First-principles data

compound	space group	system	method	calculated direct gap Eg,dir [eV]
monoclinic ordered Cd0.75Zn0.25Se	Pm	+2.4% strain along [100], no Poisson relaxation	HSE06@PBE	1.373